{"compound": "antiperovskite OSnSr3", "system": "under +3% shear between [110] and [001]", "method": "HSE06", "calculated energy gap [eV]": 0.2}
{"compound": "Cu5Pt3", "space_group": "No. 123", "method": "r²SCAN", "calculated energy gap [eV]": 0.0}
{"compound": "TaMnNiRh", "space_group": "I-4m2", "method": "PBEsol+SOC", "calculated energy gap [eV]": 0.0}
{"compound": "CaSe2Y", "space_group": "No. 166", "system": "ε_biax = +1.5% in the (0001) plane", "method": "r²SCAN", "calculated energy gap [eV]": 0.0}